DFT results

Task: estimate the DFT (r2SCAN) result for hexagonal IrPd2Zn3Ga3 (space group P-62m).
Answer: average partial charge on iridium by Bader partitioning -1.24 e, average partial charge on palladium by Bader partitioning -0.74 e, average partial charge on zinc by Bader partitioning 0.41 e and average partial charge on gallium by Bader partitioning 0.50 e

Q: What does DFT (r2SCAN) give for TiNbP (space group Pnma)?
A: The average partial charge on titanium by Bader partitioning is 1.10 e, the average partial charge on niobium by Bader partitioning is 0.76 e and the average partial charge on phosphorus by Bader partitioning is -1.86 e.

Q: What does r²SCAN+rVV10 give for orthorhombic AuSn3Sb2 (space group Immm)?
A: The average partial charge on gold by Bader partitioning is -0.64 e, the average partial charge on tin by Bader partitioning is 0.40 e and the average partial charge on antimony by Bader partitioning is -0.28 e.

Task: estimate the r²SCAN+rVV10 result for orthorhombic RbNaAg2Cl4 (space group I222).
Answer: average partial charge on rubidium by Bader partitioning 0.86 e, average partial charge on sodium by Bader partitioning 0.88 e, average partial charge on silver by Bader partitioning 0.53 e and average partial charge on chlorine by Bader partitioning -0.70 e

Q: What does DFT (r2SCAN) give for Na2Ca2F7 (space group P-4m2)?
A: The average partial charge on sodium by Bader partitioning is 0.90 e, the average partial charge on calcium by Bader partitioning is 1.70 e and the average partial charge on fluorine by Bader partitioning is -0.74 e.

Task: estimate the DFT (r2SCAN) result for tetragonal Zr2Fe2RhIrAl2 (space group P-4m2).
Answer: average partial charge on zirconium by Bader partitioning 1.60 e, average partial charge on iron by Bader partitioning -0.75 e, average partial charge on rhodium by Bader partitioning -2.16 e, average partial charge on iridium by Bader partitioning -2.80 e and average partial charge on aluminum by Bader partitioning 1.62 e

Task: estimate the DFT (r2SCAN) result for rhombohedral Mg4MnTa3N8 (space group R-3m).
Answer: average partial charge on magnesium by Bader partitioning 1.73 e, average partial charge on manganese by Bader partitioning 1.41 e, average partial charge on tantalum by Bader partitioning 2.45 e and average partial charge on nitrogen by Bader partitioning -1.96 e

Q: What does DFT (r2SCAN) give for tetragonal V4CrSi3 (space group I4/mcm)?
A: The average partial charge on vanadium by Bader partitioning is 0.81 e, the average partial charge on chromium by Bader partitioning is 0.33 e and the average partial charge on silicon by Bader partitioning is -1.19 e.

Task: estimate the DFT (r2SCAN) result for tetragonal FePd5Au4 (space group P4/mmm).
Answer: average partial charge on iron by Bader partitioning 0.77 e, average partial charge on palladium by Bader partitioning -0.08 e and average partial charge on gold by Bader partitioning -0.10 e

Task: estimate the DFT (r2SCAN) result for monoclinic Ba3Ga2Sn4 (space group C2/m).
Answer: average partial charge on barium by Bader partitioning 1.22 e, average partial charge on gallium by Bader partitioning -0.23 e and average partial charge on tin by Bader partitioning -0.80 e

Q: What does DFT (r2SCAN) give for tetragonal ZrMoAl6 (space group P4/mmm)?
A: The average partial charge on zirconium by Bader partitioning is 0.74 e, the average partial charge on molybdenum by Bader partitioning is -1.93 e and the average partial charge on aluminum by Bader partitioning is 0.20 e.

Task: estimate the DFT (r2SCAN) result for cubic K10SrSi12 (space group I-43m).
Answer: average partial charge on potassium by Bader partitioning 0.74 e, average partial charge on strontium by Bader partitioning 1.19 e and average partial charge on silicon by Bader partitioning -0.72 e

Task: estimate the r²SCAN+rVV10 result for monoclinic Ag2SnTe3 (space group Cc).
Answer: average partial charge on silver by Bader partitioning 0.13 e, average partial charge on tin by Bader partitioning 0.79 e and average partial charge on tellurium by Bader partitioning -0.35 e

Q: What does r²SCAN+U give for NaFe(TeO3)2 (space group Pbca)?
A: The average partial charge on sodium by Bader partitioning is 0.90 e, the average partial charge on iron by Bader partitioning is 1.97 e, the average partial charge on tellurium by Bader partitioning is 2.36 e and the average partial charge on oxygen by Bader partitioning is -1.26 e.

Q: What does DFT (r2SCAN) give for V2CrCo3 (space group Cmmm)?
A: The average partial charge on vanadium by Bader partitioning is 0.95 e, the average partial charge on chromium by Bader partitioning is 0.55 e and the average partial charge on cobalt by Bader partitioning is -0.82 e.

Task: estimate the DFT (r2SCAN) result for orthorhombic AgIn (space group Pmmn).
Answer: average partial charge on silver by Bader partitioning -0.20 e and average partial charge on indium by Bader partitioning 0.20 e

Q: What does r²SCAN+rVV10 give for monoclinic Cs3In2P3 (space group P21/m)?
A: The average partial charge on cesium by Bader partitioning is 0.73 e, the average partial charge on indium by Bader partitioning is 0.82 e and the average partial charge on phosphorus by Bader partitioning is -1.28 e.

Q: What does r²SCAN+rVV10 give for triclinic GeTeSe (space group P1)?
A: The average partial charge on germanium by Bader partitioning is 0.68 e, the average partial charge on tellurium by Bader partitioning is -0.15 e and the average partial charge on selenium by Bader partitioning is -0.53 e.

Task: estimate the DFT (r2SCAN) result for TbRh2B2C (space group I4/mmm).
Answer: average partial charge on terbium by Bader partitioning 1.83 e, average partial charge on rhodium by Bader partitioning -0.49 e, average partial charge on boron by Bader partitioning 0.77 e and average partial charge on carbon by Bader partitioning -2.40 e

Q: What does r²SCAN+rVV10 give for Li2CeCl6 (space group P-31c)?
A: The average partial charge on lithium by Bader partitioning is 0.91 e, the average partial charge on cerium by Bader partitioning is 2.21 e and the average partial charge on chlorine by Bader partitioning is -0.67 e.

Task: estimate the r²SCAN+rVV10 result for C14H14IN3 (space group P-1).
Answer: average partial charge on carbon by Bader partitioning 0.24 e, average partial charge on hydrogen by Bader partitioning 0.09 e, average partial charge on nitrogen by Bader partitioning -1.30 e and average partial charge on iodine by Bader partitioning -0.73 e

Q: What does DFT (r2SCAN) give for cubic PtCuAgIn (space group F-43m)?
A: The average partial charge on platinum by Bader partitioning is -0.95 e, the average partial charge on copper by Bader partitioning is 0.23 e, the average partial charge on silver by Bader partitioning is -0.07 e and the average partial charge on indium by Bader partitioning is 0.79 e.

Task: estimate the r²SCAN+U result for andremeyerite BaFe2Si2O7.
Answer: average partial charge on barium by Bader partitioning 1.69 e, average partial charge on iron by Bader partitioning 1.45 e, average partial charge on silicon by Bader partitioning 3.31 e and average partial charge on oxygen by Bader partitioning -1.60 e

Q: What does DFT (r2SCAN) give for rhombohedral Ba3Ga2(HPO3)6 (space group R-3)?
A: The average partial charge on barium by Bader partitioning is 1.71 e, the average partial charge on gallium by Bader partitioning is 2.14 e, the average partial charge on hydrogen by Bader partitioning is -0.60 e, the average partial charge on phosphorus by Bader partitioning is 3.67 e and the average partial charge on oxygen by Bader partitioning is -1.55 e.